First-principles data

MACE-MPA-0 (machine-learned potential) run on RhSn2 (I4/mcm, No. 140), +2% biaxial strain in the (110) plane finished: ΔE vs. the undeformed cell = 9.739 meV/atom, half-trace of the in-plane stress tensor (compression negative) = 3.685 GPa
DFT (LDA) run on ZrP2O6F2 (P-3m1, No. 164), +1% biaxial strain in the (0001) plane finished: ΔE vs. the undeformed cell = 1.570 meV/atom, half-trace of the in-plane stress tensor (compression negative) = 1.871 GPa
DFT (LDA) run on RbK5P2 (P3m1, No. 156), +1.5% biaxial strain in the (0001) plane, other dimensions held finished: ΔE vs. the undeformed cell = 1.950 meV/atom, half-trace of the in-plane stress tensor (compression negative) = 0.653 GPa
rVV10 run on PbBrI (P2_1/m, No. 11), -2% biaxial strain in the (100) plane finished: ΔE vs. the undeformed cell = 2.676 meV/atom, half-trace of the in-plane stress tensor (compression negative) = -0.550 GPa
MACE-MPA-0+D3(BJ) (machine-learned potential) run on InGa2TeSe2 (P3m1), +2.4% biaxial strain in the (0001) plane finished: ΔE vs. the undeformed cell = 8.316 meV/atom, half-trace of the in-plane stress tensor (compression negative) = 1.920 GPa
r²SCAN+D3(BJ) run on Ga8TeSe7 (P3m1, No. 156), +1.5% uniaxial strain along [11-20], other dimensions held finished: ΔE vs. the undeformed cell = 1.716 meV/atom, uniaxial stress (+ tensile, − compressive) = 1.431 GPa
LAK run on SnHfO3 (R3m, No. 160), -4.5% biaxial strain in the (0001) plane, other dimensions held finished: ΔE vs. the undeformed cell = 78.78 meV/atom, half-trace of the in-plane stress tensor (compression negative) = -20.47 GPa
AM05 run on Ga3AlPAs3 (P3m1, No. 156), -2% biaxial strain in the (0001) plane finished: ΔE vs. the undeformed cell = 10.08 meV/atom, half-trace of the in-plane stress tensor (compression negative) = -3.649 GPa
GFN1-xTB (tight binding) run on α-gallium mononitride, +1.2% uniaxial strain along [1-100] finished: ΔE vs. the undeformed cell = 0.850 meV/atom, uniaxial stress (+ tensile, − compressive) = 1.748 GPa
SevenNet-0 (machine-learned potential) run on open-framework elemental silicon (Si24) (Cmcm, No. 63), -0.5% biaxial strain in the (010) plane finished: ΔE vs. the undeformed cell = 0.395 meV/atom, half-trace of the in-plane stress tensor (compression negative) = -0.567 GPa
MACE-MPA-0 (machine-learned potential) run on Ba2LaTaO6 (R-3, No. 148), +2.4% uniaxial strain along [1-100], other dimensions held finished: ΔE vs. the undeformed cell = 5.157 meV/atom, uniaxial stress (+ tensile, − compressive) = 4.317 GPa
DFT (LDA) run on wurtzite aluminium antimonide, -1.5% biaxial strain in the (0001) plane finished: ΔE vs. the undeformed cell = 5.252 meV/atom, half-trace of the in-plane stress tensor (compression negative) = -1.978 GPa
PET-OMAD-S (machine-learned potential) run on NaSr2LaSe4 (P2/m, No. 10), -1.5% biaxial strain in the (001) plane, other dimensions held finished: ΔE vs. the undeformed cell = 3.952 meV/atom, half-trace of the in-plane stress tensor (compression negative) = -1.525 GPa
MACE-MPA-0 (machine-learned potential) run on TiNi5 (Cmmm), -3% uniaxial strain along [001], other dimensions held finished: ΔE vs. the undeformed cell = 8.398 meV/atom, uniaxial stress (+ tensile, − compressive) = -8.086 GPa
DFT-r2SCAN run on ZnGeP2 (P-4m2), +1% biaxial strain in the (001) plane finished: ΔE vs. the undeformed cell = 1.722 meV/atom, half-trace of the in-plane stress tensor (compression negative) = 1.421 GPa
N12 run on half-Heusler ZrRuTe, +2.4% uniaxial strain along [111] finished: ΔE vs. the undeformed cell = 6.233 meV/atom, uniaxial stress (+ tensile, − compressive) = 4.179 GPa
PET-OMAD-S+D3(BJ) (machine-learned potential) run on beryllium selenide (P4/nmm, No. 129), +1% uniaxial strain along [100] finished: ΔE vs. the undeformed cell = 0.692 meV/atom, uniaxial stress (+ tensile, − compressive) = 1.301 GPa
PET-OMat-S (machine-learned potential) run on Ca3MgCu2 (P4/mmm), +0.5% biaxial strain in the (100) plane finished: ΔE vs. the undeformed cell = 0.194 meV/atom, half-trace of the in-plane stress tensor (compression negative) = 0.244 GPa
DFT-r2SCAN run on Na2CaSnSTe3 (Cm, No. 8), +3% biaxial strain in the (100) plane finished: ΔE vs. the undeformed cell = 6.365 meV/atom, half-trace of the in-plane stress tensor (compression negative) = 0.911 GPa
DFT-r2SCAN run on Ga3VO7 (R3m, No. 160), +2% biaxial strain in the (11-20) plane, other dimensions held finished: ΔE vs. the undeformed cell = 10.21 meV/atom, half-trace of the in-plane stress tensor (compression negative) = 6.639 GPa
DFT-PBEsol run on In2Al3N5 (R-3m, No. 166), -1% uniaxial strain along [11-20] finished: ΔE vs. the undeformed cell = 1.213 meV/atom, uniaxial stress (+ tensile, − compressive) = -3.773 GPa
SevenNet-0 (machine-learned potential) run on CdZn3Te4 (P-4m2), -0.8% biaxial strain in the (001) plane finished: ΔE vs. the undeformed cell = 0.507 meV/atom, half-trace of the in-plane stress tensor (compression negative) = -0.329 GPa
PET-OMat-S (machine-learned potential) run on Ge5Si3 (Cm, No. 8), -1% biaxial strain in the (010) plane finished: ΔE vs. the undeformed cell = 2.314 meV/atom, half-trace of the in-plane stress tensor (compression negative) = -1.667 GPa
BEEF-vdW run on Cd2Zn2S3Se (Cmm2, No. 35), +3.6% uniaxial strain along [010], other dimensions held finished: ΔE vs. the undeformed cell = 7.512 meV/atom, uniaxial stress (+ tensile, − compressive) = 2.963 GPa
r²SCAN+D4 run on MgCdZn3S5 (R3m, No. 160), +2% biaxial strain in the (0001) plane, other dimensions held finished: ΔE vs. the undeformed cell = 8.217 meV/atom, half-trace of the in-plane stress tensor (compression negative) = 3.002 GPa
PET-OMat-S (machine-learned potential) run on monoclinic nickel diphosphide, +1.5% biaxial strain in the (010) plane finished: ΔE vs. the undeformed cell = 4.967 meV/atom, half-trace of the in-plane stress tensor (compression negative) = 3.422 GPa
DFT-r2SCAN run on Rb2PdHg2Cl8 (C2/m, No. 12), +1.5% shear strain between [010] and [001] finished: ΔE vs. the undeformed cell = 0.079 meV/atom, shear stress component = 0.058 GPa
DFT-PBEsol run on FeSi-type ruthenium monosilicide (P2_13, No. 198), -1.5% uniaxial strain along [001] finished: ΔE vs. the undeformed cell = 1.983 meV/atom, uniaxial stress (+ tensile, − compressive) = -3.308 GPa
PET-MAD-S 1.6 (machine-learned potential) run on MoNi (Pmma, No. 51), +6.75% shear strain between [001] and [100] finished: ΔE vs. the undeformed cell = 19.21 meV/atom, shear stress component = 7.048 GPa
DFT-r2SCAN run on Mg2Zn3Al (R-3m, No. 166), -1.6% biaxial strain in the (0001) plane (remark: doubtful) finished: ΔE vs. the undeformed cell = 3.141 meV/atom
MACE-MPA-0 (machine-learned potential) run on Rh3PtGa2 (P2/m, No. 10), +2% biaxial strain in the (001) plane finished: ΔE vs. the undeformed cell = 10.68 meV/atom, half-trace of the in-plane stress tensor (compression negative) = 5.657 GPa
DFT-PBEsol run on SnB2TiS6 (R-3, No. 148), +0.5% biaxial strain in the (0001) plane finished: ΔE vs. the undeformed cell = 0.334 meV/atom, half-trace of the in-plane stress tensor (compression negative) = 0.550 GPa